First-principles data

## amorphous InGaZnO4 (cooled at 3 K/ps), O atom (neighbours Ga at 1.82 Å (which has 4 O), Ga at 1.84 Å (4 O), In at 2.23 Å (6 O); 2.35 Å from the defect) at interstitial H (charge -1; as H on metal; nearest metals Ga at 1.6 Å, Zn at 2.0 Å, Ga at 2.7 Å, Ga at 2.8 Å and Zn at 3.0 Å)
r2SCAN meta-GGA results
remark: not checked against measurements; a learned potential made the glass; usually not the lowest form at this charge; without the cell's charged background, about 0.2 eV higher per unit of positive charge; with the core hole its sign may differ
ΔEB(O 1s, initial state) with respect to the pristine-film O average: -0.22 eV
O 1s binding energy shift in the initial-state approximation, relative to the same atom without the defect: -1.21 eV